DFT results

formula, space group, theory, calculated energy gap [eV]
Al3Cu2Pt, "P4/mmm, No. 123", HSE06, 0.0